Calculated properties

RuO2 in P42/mnm by DFT (PBEsol) (remark: without LO-TO splitting) → highest zone-center phonon 715 cm-1 [measured: highest zone-centre phonon 716 cm⁻¹ (rutile, single crystal, B2g, highest of Raman-active modes only, Raman scattering)]
Ba in Im-3m by DFT (PBEsol) → lattice constant a 4.876 Å, density 3.933 g/cm³, mean distance to the nearest neighbour 4.223 Å, shortest distance from Ba to another atom 4.223 Å [measured: a = 5.019 Å (cubic), density 3.61 g/cm³ (293 K)]